Simulation summary

[PBEsol] Ca2Cd3Se4Te (#8), uniaxial [100] strain of +2.25%: volume per atom = 24.9 Å³/atom
[HSE06+D3(BJ)] Sr2SCl2 (P-3m1) (remark: doubtful): directionally averaged hole effective mass (harmonic mean) = 1.192 m0
[HSE06] ScIn2N3 (P-3m1), -0.75% biaxial strain in the (0001) plane: calculated lowest direct band-gap energy E_dir = 2.260 eV
[HSE06] MoNb4 (#87), biaxial ε∥ = +0.5%, (001) plane: mean density of states in a window of roughly ±0.2 eV centred on EF = 0.923 states/eV per atom
[CHGNet 0.3.0 (machine-learned potential)] ordered FeAl1.5Ga0.5 (#5), biaxial ε∥ = -1%, (001) plane: lowest zone-center optical phonon frequency (negative if imaginary) = 54.66 1/cm
[HSE06] LaPd2In (R-3m): compression modulus = 78 GPa
[HISS] D022 HfAl3 (I4/mmm): volume per atom = 17.0 Å³/atom
[r2SCAN] ordered Mg0.6Zn0.4Te (#119): cell parameter a = 4.460 Å, unit-cell parameter c = 31.84 Å, mass per unit volume = 4.413 g/cc, mean nearest-neighbor separation = 2.719 Å
[PET-OMat-S (machine-learned potential)] Li2Na2O4Zr (#12): G_VRH = 49.96 GPa, E_Hill = 121.2 GPa, isotropic Poisson ratio (VRH) = 0.213, polycrystalline longitudinal sound velocity = 6.541 km s⁻¹, aggregate shear-wave velocity VS = 3.949 km s⁻¹, Debye temperature ΘD from the average sound velocity = 561.8 K
[PBEsol] Gd3AlC (Pm-3m), -1.2% biaxial strain in the (001) plane: mass per unit volume = 7.467 g/cc, mean nearest-neighbor separation = 2.615 Å, d_min(Gd–first shell) = 2.407 Å, largest Gd–ligand distance in the first coordination shell = 2.450 Å, out-of-plane strain normal to (001) = 0.577 %
[r2SCAN] ScZn2 (#189): mean density of states in a window of roughly ±0.4 eV centred on EF = 0.480 states/eV per atom, relative energy vs. the P6/mmm polymorph = 17.71 meV atom⁻¹
[r2SCAN] ordered SnPbS0.5SeTe0.5 (#25): lowest zone-center optical phonon frequency (negative if imaginary) = -60.32 1/cm